{"compound": "SrNiAsH2", "space_group": "P-6m2, #187", "method": "phonons alone in PBEsol, at 300 K", "electron λ_mfp(300 K) [nm]": 8.7}
{"compound": "YRh2B2", "space_group": "I4/mmm", "method": "phonons alone in PBEsol, at 300 K", "electron λ_mfp(300 K) [nm]": 7.8}
{"compound": "NaCl-type YBi", "method": "phonons alone in PBEsol, at 300 K", "electron λ_mfp(300 K) [nm]": 27.7}
{"compound": "PbThSe", "space_group": "P4/nmm", "method": "phonons alone in PBEsol, at 300 K", "electron λ_mfp(300 K) [nm]": 17.3}
{"compound": "Pd2Zn", "space_group": "I4/mmm, #139", "method": "phonons alone in PBEsol, at 300 K", "electron λ_mfp(300 K) [nm]": 37.1}
{"compound": "Ca2PdPt2", "space_group": "Immm, #71", "method": "phonons alone in PBEsol, at 300 K", "electron λ_mfp(300 K) [nm]": 17.0}
{"compound": "RbCo2P2", "space_group": "I4/mmm, #139", "method": "phonons alone in PBEsol, at 300 K", "electron λ_mfp(300 K) [nm]": 13.0}
{"compound": "CaNi3Zn2", "space_group": "P6/mmm, #191", "method": "phonons alone in PBEsol, at 300 K", "electron λ_mfp(300 K) [nm]": 10.9}
{"compound": "Pt5HgAs", "space_group": "P4/mmm, #123", "method": "phonons alone in PBEsol, at 300 K", "electron λ_mfp(300 K) [nm]": 11.5}
{"compound": "ScTi2N3", "space_group": "P-3m1", "method": "phonons alone in PBEsol, at 300 K", "electron λ_mfp(300 K) [nm]": 5.7}
{"compound": "PtIn", "space_group": "P6/mmm, #191", "method": "phonons alone in PBEsol, at 300 K", "electron λ_mfp(300 K) [nm]": 24.6}
{"compound": "HfZr2N3", "space_group": "I4/mmm", "method": "phonons alone in PBEsol, at 300 K", "electron λ_mfp(300 K) [nm]": 6.0}